Computed values

Crystal	Case	Functional	Remark	Average phonon-defect scattering rate at 2 THz due to the mass difference only [ns⁻¹]	Average phonon-defect scattering rate at 3 THz due to the mass difference only [ns⁻¹]	Average phonon-defect scattering rate at 4 THz due to the mass difference only [ns⁻¹]	Average phonon-defect scattering rate at 6 THz due to the mass difference only [ns⁻¹]	Average phonon-defect scattering rate at 8 THz due to the mass difference only [ns⁻¹]	Average phonon-defect scattering rate at 12 THz due to the mass difference only [ns⁻¹]
4H-silicon carbide	Cu replacing C (CuC), polytype 4H, site C(k), defect charge +3, Cu off-site after relaxation, defect density 1e20 cm^-3, scattering by free carriers excluded	PBEsol (partly with r2SCAN force constants) + T-matrix and Boltzmann transport	the same calculation in r2SCAN missed its lab check on dopants that give free carriers; from a small supercell, whose images affect the defect strongly	0.32	2.0	9.1	140	92	55